First-principles data

At the RPBE//r²SCAN+rVV10 level, the reaction SiH3Cl(g) → SiH2Cl* + H* (dissociative adsorption) at the two atoms of the upper terrace's last dimer (bare Si and bare Si) on clean Si(001)-2×1 with rebonded SB steps (4.73 nm² cell) (remark: not checked against measurements; the steps were kept buckled, though a level form with spins is lower in some methods) shows an adsorption energy before reaction (negative if bound) of 0.13 eV and a reaction energy (from the separated reactants to the product) of -1.60 eV. According to r²SCAN+rVV10, the reaction O-SiH2(NHtBu)* + H2O → O-SiH2(OH)* + tBuNH2 (co-reactant's ligand exchange; following O-H* + SiH2(NHtBu)2 → O-SiH2(NHtBu)* + tBuNH2; the grafted Si is bonded to one O of the surface) on OH-covered a-SiO2 with 4.1 OH nm⁻² (1.45 nm² cell) (remark: not checked against measurements; one patch of a glass that a learned potential made) has an adsorption energy before reaction (negative if bound) of -0.50 eV and a reaction energy (from the separated reactants to the separated products) of -0.23 eV.